Computed values

formula  case  theory  remark  result
mono-Cl-terminated Si(100)-(2×1) (one Cl bonded to each dimer atom)  etch step (*Si)GeCl3 + Cl(g) → *Si• + GeCl4(g) (Cl• breaking the last Ge-Si back bond, from the Ge side; once the site has reacted with 2 Cl2; Ge in place of the reacting Si atom), cell area 1.18 nm²  r²SCAN+rVV10  includes the strain of a crowded layer  interatomic Ge-Cl distance in the activated complex (bond made by the reaction) 2.92 Å; germanium-silicon distance in the transition-state geometry, for the bond that breaks 2.63 Å; lower bound on ν‡, the imaginary frequency at the saddle point 162 cm^-1
Si0.5Ge0.5(100)-(2×1), with one Cl on each dimer atom  etch step (*Ge)2GeCl2 + HCl(g) → (*Ge)GeCl3 + *GeH (HCl breaking the Ge-Ge back bond; once the site has reacted with 1 Cl2), at a site where one Ge atom starts bonded to Cl at 2.14, Cl at 2.25, Ge at 2.43, Ge at 2.53 Å, 1.22 nm² cell  r²SCAN+rVV10  includes the strain of a crowded layer; one random arrangement of the alloy  interatomic Ge-Cl distance in the activated complex (bond made by the reaction) 2.55 Å; interatomic Ge-H distance in the activated complex (bond made by the reaction) 2.70 Å; chlorine-hydrogen distance in the transition-state geometry, for the bond that breaks 1.31 Å; Ge···Ge separation in the transition state, a bond that is broken 3.84 Å; lower bound on ν‡, the imaginary frequency at the saddle point 218 cm^-1